Computed values

| Crystal | Case | Functional | Remark | E_act vs. separately adsorbed reactants [eV] |
|---|---|---|---|---|
| Mo(110) surface reaction step MoO2Br2(s) + AlH2(s) → AlH2Br(s) + MoO2Br(s), with (s) denoting an adsorbed surface species | - | RPBE//rev-vdW-DF2 | only an estimate, as no saddle converged | 0.82 |
| the reaction Ru(PhEt)(chd)* + O* → Ru(cyclo[CH2CHCHCHCHCH])(PhEt)* + OH* on Ru(0001) precovered with 5.0 O per nm² | 1.59 nm² cell, PhEt: ethylbenzene, chd: 1,3-cyclohexadiene | optB88-vdW//rev-vdW-DF2 | the same calculation in rev-vdW-DF2 missed its lab check on clean surfaces' barriers | 1.96 |